Calculated properties

compound & system & theory & remark & result \\
\hline
diffusion of P along the coincidence interface between Ir(111) and N-terminated TiN(111) & 16:13 coincidence cell, rotation angle 13.9°, TiN strained by 0.8% and 0.8% & r2SCAN meta-GGA & this method missed its lab check; an idealized interface & relative stability of substitutional P (energy above the lowest-energy P state there) 0.01 eV; E(P_Ir + V_Ir pair) − E(most stable P state there) 0.62 eV; energy penalty for P as an interstitial or interstitialcy relative to its most stable state there 0.00 eV \\
reaction Al(CH3CH(CH2)CH3)3* → Al(CH3CH(CH2)CH3)2* + CH3CH(CH2)CH3* on Al-terminated RuAl(100) precovered with 1.2 dmbd per nm² & 1.61 nm² cell, dmbd: 2,3-dimethylbutadiene & harmonic transition-state theory on rev-vdW-DF2 & this method missed its lab check on clean surfaces' barriers; may be too fast, as any rise to the separated fragments isn't counted & log₁₀ of the forward rate constant k_f (s⁻¹) at 200 °C -1.1; log₁₀ of the forward rate constant k_f (s⁻¹) at 300 °C 1.0; log₁₀ of the forward rate constant k_f (s⁻¹) at 400 °C 2.5 \\
molybdenum (211) surface, bare before adsorption, with 1.0 × 10¹⁴ N atoms/cm² adsorbed & periodic surface cell, 0.97 nm² in area & r²SCAN+rVV10 & r2SCAN+rVV10's magnetism here may be an artefact; this method missed its lab check on level shifts & work function Φ 4.27 eV; work function change relative to the unmodified surface 0.08 eV \\
amorphous In2O3 & In atom (bonded to 6 O; 3.41 Å from the defect) at interstitial H (charge -1; as H on metal; nearest metals In at 1.9 Å, In at 2.0 Å, In at 2.9 Å, In at 3.3 Å and In at 3.4 Å) & r2SCAN meta-GGA & such values missed their lab check, which had only other elements; a learned potential made the glass; the structure isn't a minimum in HSE06; usually not the lowest form at this charge & C_Q(¹¹⁵In) 106 MHz; asymmetry parameter of the nuclear quadrupole interaction 0.67 \\